DFT results

Calculations on Cr on Zn's site in zinc-blende ZnSe (F-43m) with r2SCAN with HSE06 band edges yield a unpaired electrons (charge +2) of 2, a unpaired electrons (charge +1) of 3, a unpaired electrons (charge 0) of 4 and a unpaired electrons (charge -1) of 5.
Calculations on Cr on the As site in Ag₃AsSe₄ (Pmn2₁, #31) with r2SCAN+rVV10 with HSE06 band edges yield a unpaired electrons (charge +1) of 0.00, a unpaired electrons (charge 0) of 1 and a unpaired electrons (charge -1) of 2.
Calculations on La₆BiO₁₂(213̄1) (R3̄, #148) (outermost layer O, subsurface O and 2 O) with r²SCAN yield a surface energy of 0.68 J/m2.
With r²SCAN, we obtain for the (001) surface of CaCoN3 (C2/m) (ending in N over N, from the bulk band edges) an ionization energy of 4.68 eV.
Calculations on the S self-interstitial in Ta₂Ni₃S₈ (Pbam, #55) with HSE06 yield a transition level above valence band (+2/0) of 0.39 eV and a transition level below conduction band (+2/0) of 0.70 eV.
Calculations on a neutral Ni vacancy in L10 NiCu (P4/mmm) (Ni-rich) with r²SCAN yield a unrelaxed formation energy of 1.09 eV and a change of net moment of -0.4 μB.
With r²SCAN, we obtain for a self-trapped electron in Li8PbO6 (R-3) a trapping energy of 0.67 eV, a level below conduction band of 1.96 eV and a distortion energy of 1.29 eV.
Calculations on a chemically disordered alloy of Ca(LuₓAl₁₋ₓ)₂O₄ (x = 0.75) (Pnma, #62) with r²SCAN yield a volume of 12.3 Å³/atom.
With r²SCAN, we obtain for N on the O site adjacent to the Li interstitial in monoclinic hafnium(IV) oxide (P2₁/c, #14) (remark: N_O–Li_i(+5) may not be converged) a binding energy (positive if they attract) (N_O(+4) + Li_i(+1) → N_O–Li_i(+5)) of -0.35 eV.
With r2SCAN+rVV10, we obtain for the (10-2) surface of C14H10Li2O6 (P21/c) (ending in H over H and 2 C) a calculated gap at face of 1.23 eV.
With r²SCAN, we obtain for the (210) surface of Mg3NF3 (Pm-3m) (ending in half a plane of MgF2 over Mg2NF, from the bulk band edges) an ionization energy of 5.76 eV.
Calculations on CaLu₂O₄(1 0 0) (Pnma, #62) (outermost layer Ca, subsurface O, from the bulk band edges) with r²SCAN yield an electron affinity of 0.39 eV.
Calculations on O on the F site in NaVO₂F₂ (P2₁, #4) (Wyckoff position 2a (0.12, 1.0, 0.89)) with HSE06 yield a transition level above valence band (+3/+2) of 0.65 eV, a transition level below conduction band (+3/+2) of 3.21 eV, a transition level above valence band (+2/+1) of 0.94 eV, a transition level below conduction band (+2/+1) of 2.92 eV, a transition level above valence band (+1/-1) of 2.19 eV and a transition level below conduction band (+1/-1) of 1.67 eV.
With HSE06, we obtain for orthorhombic barium indium oxide(1 1 0) (outermost layer half a plane of In, subsurface BaO, from the bulk band edges) an ionization energy of 4.36 eV.
With r2SCAN with HSE06 band edges, we obtain for F on the O site in BaMgTe₂O₇ (Ama2, #40) (8c (0.01, 0.34, 0.81)) a transition level above valence band (+1/-1) of 2.65 eV and a transition level below conduction band (+1/-1) of 1.16 eV.
Calculations on Gd₂Zn₆Ge₃(0001) (P6̄2m, #189) (outermost layer Zn₃Ge₃, subsurface Gd₂Zn₃) with r²SCAN yield a work function of 5.06 eV.